Calculated properties

hexagonal Zn3Cu2Zr (P6/mmm, hexagonal) was studied in r2SCAN+rVV10, where its energy width of the hyperbolic regime equals 0.00 eV, its chroma in the L*a*b* color space equals 10, its CIE L* equals 77, its CIE a* equals 5, its b* component in CIE L*a*b* color space equals 9 and its lowest of the three principal plasma energies equals 4.06 eV.